| Compound | Space group | Theory | Result |
|---|---|---|---|
| Ba2S6VZr | #225 | r²SCAN | percentage of solar radiation absorbed by an opaque slab 69 %; daylight transmittance of a 10 nm film 50 %; interband ε_2 averaged over 800–2500 nm 6.7 |
| Rh3SBr7 | P3m1 | r2SCAN+rVV10 | average electron effective mass 1.20 m₀ |